Computed values

Task: estimate the r2SCAN+rVV10 result for a (100)-oriented surface of monoclinic Ni5Fe2 [C2/c, #15] (film thickness 10.9 Å).
Answer: net spin moment 1.40 μB per atom

Q: What does r2SCAN+D3(BJ)-ATM give for a (11-20)-oriented surface of trigonal Sn6MgBa2 [P-3m1, #164] (film thickness 6.9 Å)?
A: The calculated VBM–CBM gap is 0.00 eV.

Task: estimate the HSE06 result for a (110)-oriented surface of cubic RhNbSb [F-43m, #216] (film thickness 6.5 Å).
Answer: vacuum work function 4.32 eV

Q: What does r2SCAN give for Al5P2Sb3 [R3m]?
A: The volume per atom is 25.7 Å³/atom.

Q: What does PBEsol give for MgY2Rh4P3 [C222] (remark: doubtful: it relaxed to a cell whose proportions differ from the given one's by over 8%)?
A: The density of electronic states g(E) within roughly 0.4 eV on either side of the Fermi level is 0.451 states/eV per atom.

Q: What does HSE06 give for a Te_Br center (3-fold site) in monoclinic KBr2Cl [Cm, #8] (1/16 substitution) (remark: doubtful: it relaxed to a cell whose proportions differ from the given one's by over 8%)?
A: The calculated maximum bandgap in the neighbourhood of the Fermi energy is 1.463 eV, the calculated highest occupied to lowest unoccupied eigenvalue gap is 1.463 eV, the net magnetic moment of the simulation cell (spin only) is 1 μB and the max. atomic spin moment ms is 0.404 μB.

Task: estimate the r2SCAN-L result for a Ta_Hf center in trigonal Zn3Cu2AuHf3 [P31m, #157] (1/9 substitution).
Answer: density of electronic states g(E) within roughly 0.4 eV on either side of the Fermi level 0.560 states/eV per atom

Q: What does HSE06 give for a Sn_Sb center (site 2 of 3) in triclinic Al2In2PSb3 [P1, #1] (1/12 substitution) (remark: doubtful: it includes the strain energy of another functional's geometry)?
A: The substitution energy E_sub is 1.35 eV.

Task: estimate the r2SCAN result for a neutral V_La center in hexagonal ZnLaSi [P63/mmc, #194] (24-atom supercell, referenced to the pure elements).
Answer: defect formation energy 4.15 eV

Task: estimate the optB86b-vdW+SOC result for tetragonal Al4CuTi [I4/mmm, #139].
Answer: density of electronic states g(E) within roughly 0.4 eV on either side of the Fermi level 0.811 states/eV per atom

Task: estimate the r2SCAN result for the (10-10) surface of TaW4Mo [P-3m1] (11.7 Å film).
Answer: density of electronic states g(E) within roughly 0.2 eV on either side of the Fermi level 0.601 states/eV per atom

Q: What does r2SCAN give for a (10-10)-oriented surface of hexagonal Cu4Ti3Ge2 [P-62m, #189] (film thickness 10.6 Å)?
A: The mean NN distance is 2.441 Å, the height difference between the highest and lowest nuclei in the film is 9.278 Å and the closest atom–atom distance is 2.379 Å.